Calculated properties

According to hybrid DFT (HSE06), the (101) surface plane of NbPt3Al2 [#123] (8.2 Å thick film) has a vacuum work function of 4.4 eV.
According to hybrid DFT (HSE06), the (110) surface of VRh3Ga2 [P4/mmm] (4.0 Å film) has a vacuum work function of 4.5 eV.
At the hybrid DFT (HSE06) level, the (101) surface plane of Ti3Sb [#140] (9.3 Å thick film) shows a vacuum work function of 3.6 eV.
At the DFT-PBEsol level, the (11-20) surface plane of AgCuAl4 [#156] (8.5 Å thick film) shows a vacuum work function of 4.1 eV.
According to HISS, the (110) surface plane of Hf3Ti2N5 [#139] (8.8 Å thick film) (remark: doubtful) has a vacuum work function of 1.8 eV.
At the hybrid DFT (HSE06) level, a (100) film of BaAg3In (~8 Å thick) shows a vacuum work function of 3.5 eV.
According to HISS, the (10-10) surface of Mg3Ir2RhIn3 [P-62m] (13.2 Å film) (remark: doubtful: the k-mesh, or the interpolation on it, may be too coarse) has a vacuum work function of 4.1 eV.
According to WC, the (110) surface of Mg5Hf3 [P4/mmm] (11.0 Å film) has a vacuum work function of 3.1 eV.
According to DFT-PBEsol, the (001) surface plane of Sc2Mo2C3 [#12] (5.2 Å thick film) has a vacuum work function of 4.3 eV.
At the DFT-PBEsol level, the (11-20) surface plane of Sc4RhInGa2 [#166] (7.1 Å thick film) shows a vacuum work function of 4.0 eV.
According to HISS+SOC, the (100) surface of Sc2Pt2Ga [Immm] (8.5 Å film) has a vacuum work function of 4.3 eV.
According to hybrid DFT (HSE06), the (110) surface plane of TiAuCuIn [#216] (6.8 Å thick film) has a vacuum work function of 4.5 eV.
At the DFT (r2SCAN) level, the (010) surface plane of Au3InSbBi [#11] (6.1 Å thick film) shows a vacuum work function of 4.5 eV.
According to hybrid DFT (HSE06), the (100) surface of Zr2Ni2Sb [P4/mbm] (10.2 Å film) has a vacuum work function of 3.4 eV.
According to DFT (LDA), the (100) surface of MgYSn2 [I4/mmm] (4.5 Å film) (remark: doubtful) has a vacuum work function of 3.0 eV.
According to hybrid DFT (HSE06), the (110) surface plane of Ti3Zn2Ga [#123] (5.9 Å thick film) has a vacuum work function of 3.8 eV.
At the vdW-DF2 level, the (010) surface plane of Mo2N3 [#8] (4.3 Å thick film) shows a vacuum work function of 4.4 eV.
At the DFT-PBEsol level, the (0001) surface of Rh2NiAl4 [R-3m] (13.3 Å film) shows a vacuum work function of 4.3 eV.
According to DFT (r2SCAN), the (100) surface of SrMg2AuGa [I4mm] (4.4 Å film) has a vacuum work function of 2.9 eV.
At the hybrid DFT (HSE06) level, a (001) film of Cr2ZrS4 (approximately 11 Å thick, indexed in the ordered unit cell, with Te on the outermost S sites) shows a vacuum work function of 4.5 eV.
According to hybrid DFT (HSE06), the (100) surface of Co2PtNi3Al6 [P2/m] (18.3 Å film) (remark: doubtful) has a vacuum work function of 4.7 eV.
According to DFT-PBEsol, the (11-20) surface plane of Sc2InS [#166] (3.5 Å thick film) has a vacuum work function of 3.5 eV.
According to hybrid DFT (HSE06), the (001) surface plane of FePt2 [#141] (17.2 Å thick film) (remark: doubtful: the cells may be in different spin or electronic states, so their differences needn't come from the stated change) has a vacuum work function of 4.9 eV.
At the TM level, the (0001) surface plane of PtCu3 [#194] (6.3 Å thick film) (remark: doubtful) shows a vacuum work function of 5.2 eV.